crystal & space group & system & functional & remark & result \\
\hline
CH3CH(CH2)CH3 transfer from adsorbed Al(CH3CH(CH2)CH3)Cl to the Al/Rh-terminated RhAl(110) surface leaving adsorbed AlCl & - & - & optB88-vdW//rev-vdW-DF2 & the same calculation in rev-vdW-DF2 missed its lab check & activation barrier from the adsorbed reactant 0.51 eV \\
Cu & Fm-3m & freestanding 3.03 nm (110) film, 24 ML, T = 300 K, I ∥ [001] & RPBE on rescaled r2SCAN geometries & not checked against measurements & ballistic conductance per width 35.0 G₀/nm; ballistic conductance per cross-sectional area 0.871 ×10¹⁵ S/m²; ratio to the bulk's ballistic conductance per area 0.829; ratio to the bulk's conductivity (at the same constant relaxation time) 0.745 \\
a-InGaZnO4 (low density, 5.24 g/cc) & - & O atom (bonded to 1 In and 2 Ga; 3.80 Å from the defect) at interstitial H (charge -1; as a hydroxyl; nearest metals Ga at 2.5 Å, Ga at 2.7 Å, In at 2.7 Å, Ga at 3.3 Å and Zn at 3.3 Å) & HSE06 on r2SCAN geometries & such values missed their lab check; a learned potential made the glass; metals trap two of the electrons, and in HSE06 such forms are almost never as stable as charge +1; includes a lasting rearrangement of the glass & quadrupole coupling C_Q of ¹⁷O 4.52 MHz \\
pristine Ru(0001) & - & O atom (in O3Ru; bonded to Ru, and to Ru of the surface) of the adsorbed product of the step RuO4 → RuO3* + O*, adsorbate coverage of 0.99 per nm² & PBEsol ΔSCF on r2SCAN+rVV10 geometries & its lab check passed, but had no case like this; the product may have lower forms & core-level O 1s binding energy (from the Fermi level, calibrated to one measured line) 529.71 eV \\
dimerized Ge(100)-(2×1) slab with one Ge–OH and one Ge–H bond per dimer (all Ge–OH on the same side of the row) & - & band of the antisymmetric Mo-O stretch of O bonded to Mo (mixed with the bend of OH bonded to Ge; one mode per cell) at the reacting site after the step O-H* + MoO2Cl2 → O-MoO2Cl* + HCl, slab model with a cell area of 1.3 nm² & r2SCAN+rVV10 & the product may have lower forms & mean length of the stretching bonds 1.700 Å; Cartesian force constant between the bond's two atoms (along the bond) 44.6 eV/Å²; share of the named motion in the band 72 % \\
aminated monoclinic HfO2(001) (3.8 bridging NH2/nm², 3.8 bridging OH/nm²) after adsorption of 0.9 HF/nm² & - & in-plane supercell area: 1.05 nm2 & r2SCAN+rVV10 & a rebuilt layer, which a real surface needn't reach; the starting surface has a lower form & mean Bader charge before the modification (surface N bonded to 1 H of the added atoms) -1.33 e; mean Bader charge after the modification (surface N bonded to 1 H of the added atoms) -1.19 e; mean length of the intact back bonds to Hf before the modification (surface N bonded to 1 H of the added atoms) 2.200 Å; mean length of the intact back bonds to Hf after the modification (surface N bonded to 1 H of the added atoms) 2.339 Å \\
GaAs & F-43m & ordered substitutional alloy with B occupying 1/8 of the Ga sites, Ga7BAs8 (F-43m), uncharged cell, stretched in the [111] direction with all other strains free to relax & RPBE & not checked against measurements; earlier instabilities weren't tested & ideal tensile strength (first peak of the true stress) 7.25 GPa; engineering tensile strain at the peak stress 8.1 %; change in the ideal tensile strength from the pure host's -24.3 % \\
NbIr3 & Pm-3m & r2SCAN-relaxed structure & r2SCAN + spin-orbit coupling & - & ballistic conductance per area (across the (001) plane) 0.580 ×10¹⁵ S/m²; ballistic conductance per area (across the (110) plane) 0.549 ×10¹⁵ S/m²; ballistic conductance per area (across the (111) plane) 0.561 ×10¹⁵ S/m² \\
Si & Fd-3m & F interstitial at the Lomer dislocation, Burgers vector 1/2⟨110⟩, line along ⟨110⟩, glide plane (001), core structure: 5/7 ring, one defect per 15.4 Å of line & r2SCAN & this method missed its lab check; the crystal between the cell's cores is strongly sheared & binding energy to the dislocation (positive if they attract, charge +1) 1.16 eV; binding energy to the dislocation (positive if they attract, charge -1) 1.46 eV \\
adlayer of TiCp on Al-terminated γ-TiAl(110) & - & periodic surface cell of 1.83 square nanometres & rev-vdW-DF2 & not checked against measurements; the program warned about an electronic state & mean formation energy per adsorbate (4.4 per nm², against Ti(s), CH4(g) and H2(g)) 4.33 eV \\
amorphous SiO2 with 2.1 OSiMe3 and 2.1 OH per nm² & - & Ru atom (in O4Ru; bonded to 4 O) of reacted RuO4 (turned into CH3O4Ru (with CH3 from the slab, on Si)), coverage 0.69 per nm² & PBEsol ΔSCF on r2SCAN+rVV10 geometries & its lab check passed, but had no case like this; one small patch, and a learned potential made the glass; the surface is metastable, as it has a lower form; its calibration, in a metal, may not carry over; other products may be lower; less sure, as electrons probably drifted into a level that the hole pulls down; functionals disagree widely; less sure for a transition metal in a compound & core-level Ru 3d5/2 binding energy (from the vacuum level of the adsorbate-free surface, calibrated to one measured line) 289.97 eV \\
dissociation of adsorbed CH3NH2 into CH2NH2* and H* on Al-terminated θ-CuAl2(001) & - & - & rev-vdW-DF2 & not checked against measurements & reaction energy (each species adsorbed separately) 0.29 eV \\